Within DD-PBE0 on HSE06 geometries, Ta at an interstitial site in diamond cubic silicon [Fd-3m] (charge +1, spin 1, about C3v symmetry, nucleus: Si with 4 Si at 2.34 to 2.35 Å, 4.54 Å from the atom with the most spin, mean of 6 alike) (remark: the ground state is unsure; sensitive to the k-mesh) is found to have an integrated spin magnetization in the atom's Voronoi volume of 0.006 electrons.